When In3GaSb4 (space group Pm-3m) is calculated with LAK (remark: doubtful: it includes the strain energy of another functional's geometry), the formation energy referenced to the Fm-3m phases of InSb and GaSb is 23.31 meV atom⁻¹.
We ran SevenNet-0 (machine-learned potential) on Ga3InSb4 (space group Pm-3m) (remark: doubtful: the cell and its end members may not have kept one structure) and found that its formation energy referenced to the Fm-3m phases of InSb and GaSb is 15.52 meV atom⁻¹.